Crystal & Space group & Case & Method & Remark & Result \\
\hline
HfNi₄P₂ & P4₂/mnm, tetragonal & (001)-oriented surface, film thickness 7.1 Å & MACE-MPA-0 (machine-learned potential) & - & E_surf 2.0 J/m^2 \\
Ga2BAs2Sb & Imm2 & - & PET-MAD-S 1.6 (machine-learned potential) & - & ΔEf -0.2 eV atom⁻¹ \\
Mg2AsN3 & Cmc21 & Se substituting for N (next to 1 As), 1 in 24 & mBEEF & - & net spin magnetisation per cell 0.999 μ_B; maximum site-projected spin moment 0.270 μ_B \\
Mg2Pb3S3Se2 & R-3m & (11-20) surface, 4.0 Å film & rSCAN & - & electron affinity (EA) 2.8 eV \\
LaIrAs₂ & R3̄m, rhombohedral & (112̄0)-oriented surface, film thickness 6.1 Å & GAM & doubtful: it includes the strain energy of another functional's geometry & E_surf 0.7 J/m^2 \\
CrRuIrGa & F-43m & (110) surface, 10.5 Å film & r2SCAN & not the ground state & magnetization M 0.6 μB/atom \\
Cs₅AgO₂Te & P4/mmm, tetragonal & - & PBEsol & - & V/N 38 Å³ per atom \\
Zn₂Al₃ & P3̄m1, trigonal & (0001)-oriented surface, film thickness 11.5 Å & rMS-RPBEl & doubtful: it includes the strain energy of another functional's geometry & E_surf 0.7 J/m^2 \\
Mo₂CrMn₃ & R3̄m, rhombohedral & vanadium dopant on a Cr site, 1/4 substitution & HSE12s & doubtful: the cell isn't fully relaxed & average DOS within approximately ±0.4 eV of the Fermi level 0.597 states/eV per atom \\
NaY2AgSe4 & P2/m & Co substituting for Ag, 1 in 4 & LDA & - & calculated largest spacing between adjacent energy levels near the Fermi level 0.460 eV; calculated gap between the highest occupied and lowest unoccupied levels 0.460 eV \\
W3MoSi8 & P4/mmm & neutral Si vacancy (site 3 of 4), 48-atom cell & rev-vdW-DF2 & - & average DOS within approximately ±0.4 eV of the Fermi level 0.239 states/eV per atom \\
FeRhS₄ & P2₁/c, monoclinic & (010)-oriented surface, film thickness 11.0 Å & v2-sregTM & - & magnetization M 0.2 μB/atom \\